Q: What does r²SCAN+U+rVV10 give for CrRe$_{2}$O$_{8}$ (No. 12)?
A: The sizes of spin moments (with spin-orbit coupling, Cr) is 2.83 μB.